Simulation summary

PBEsol (partly with r²SCAN force constants) + T-matrix and Boltzmann transport predicts that Cd on Ga's site in beta-Ga2O3 (C2/m) (octahedral Ga site, charge -1, no free-carrier scattering, 1e20 defects/cm³) (remark: the same calculation in r2SCAN missed its lab check on dopants that give free carriers; the defect's scattering is probably a little low) has a mean phonon-defect scattering rate (1.5 THz) of 2.7 ns⁻¹, a mean phonon-defect scattering rate (2 THz) of 29 ns⁻¹, a mean phonon-defect scattering rate (3 THz) of 63 ns⁻¹, a mean phonon-defect scattering rate (4 THz) of 67 ns⁻¹ and a mean phonon-defect scattering rate (6 THz) of 59 ns⁻¹. HSE06 (partly with r²SCAN force constants) + T-matrix and Boltzmann transport gives Ba on Si's site in diamond cubic Si (Fd-3m) (charge +1, 1 unpaired electron, Ba relaxed off the site, no free-carrier scattering, 1e20 defects/cm³) (remark: the same calculation in r2SCAN missed its lab check on dopants that give free carriers; leaves out scattering by the defect's spin or reorientation; from a small supercell, whose images affect the defect strongly; rough, as an atom is too loosely held to be harmonic) a mean phonon-defect scattering rate (1 THz) of 1.9 ns⁻¹, a mean phonon-defect scattering rate (1.5 THz) of 250 ns⁻¹, a mean phonon-defect scattering rate (2 THz) of 260 ns⁻¹, a mean phonon-defect scattering rate (3 THz) of 110 ns⁻¹, a mean phonon-defect scattering rate (4 THz) of 200 ns⁻¹ and a mean phonon-defect scattering rate (6 THz) of 200 ns⁻¹. HSE06 (partly with r²SCAN force constants) + T-matrix and Boltzmann transport predicts that W on B's site in zinc-blende BP (F-43m) (neutral, 1 unpaired electron, 1e20 defects/cm³) (remark: the same calculation in r2SCAN missed its lab check; leaves out scattering by the defect's spin or reorientation; rough, as its electronic state depends on the k-points; the force constants are rough) has a mean phonon-defect scattering rate (1.5 THz) of 2.0 ns⁻¹, a mean phonon-defect scattering rate (2 THz) of 11 ns⁻¹, a mean phonon-defect scattering rate (3 THz) of 1100 ns⁻¹, a mean phonon-defect scattering rate (4 THz) of 110 ns⁻¹, a mean phonon-defect scattering rate (6 THz) of 110 ns⁻¹ and a mean phonon-defect scattering rate (8 THz) of 170 ns⁻¹. PBEsol (partly with r²SCAN force constants) + T-matrix and Boltzmann transport predicts that a vacancy on the Sb sublattice of gallium antimonide-I (charge +1, no free-carrier scattering, 1e20 defects/cm³) (remark: the same calculation in r2SCAN missed its lab check on dopants that give free carriers; the defect's scattering is probably a little low; from a small supercell, whose images affect the defect strongly; the host's gap nearly or wholly closes in this functional; a lower structure may have been missed; this charge state may not be the stable one) has a mean phonon-defect scattering rate (0.5 THz) of 1.1 ns⁻¹, a mean phonon-defect scattering rate (1 THz) of 73 ns⁻¹, a mean phonon-defect scattering rate (1.5 THz) of 97 ns⁻¹, a mean phonon-defect scattering rate (2 THz) of 110 ns⁻¹ and a mean phonon-defect scattering rate (3 THz) of 96 ns⁻¹.